Compound	Symmetry	System	Theory	Remark	Arrhenius activation energy at 300 °C of the net-transport (not tracer) diffusivity of whole formula units (along c) [eV]	Log10 of the net-transport (not tracer) diffusivity of whole formula units in cm²/s at 100 °C (along c)	Log10 of the net-transport (not tracer) diffusivity of whole formula units in cm²/s at 300 °C (along c)	Log10 of the net-transport (not tracer) diffusivity of whole formula units in cm²/s at 400 °C (along c)	Prefactor of the net-transport (not tracer) diffusivity of whole formula units (along c) [cm²/s]	Activation volume of the net-transport (not tracer) diffusivity of whole formula units (along c) [atomic volumes]
Al3V	I4/mmm	0.2 at.% excess Al, D022 structure	r2SCAN + transition-state theory with r2SCAN vibrations	this method missed its lab check on diffusion in compounds; a lower path may exist; uses lower magnetic states in which it wasn't relaxed	4.87	-64.9	-41.9	-35.5	8	1.44